r²SCAN run on ZrCoSi in Pnma finished: zero-point volume expansion = 0.45 % of volume, average atomic volume at 300 K = 14.90 Å³ per atom, mass density at 300 K = 6.62 g/cm^3, static bulk modulus = 159 GPa, bulk modulus B at 0 K = 156 GPa, bulk modulus B at 300 K = 153 GPa
r²SCAN run on GaAlN2 in P3m1 finished: largest thickness-shear coupling k² = 3.3 %, largest effective e31 of a substrate-clamped film = 0.74 C/m2, maximum piezoelectric energy-harvesting figure of merit (FOM) = 6.2 GPa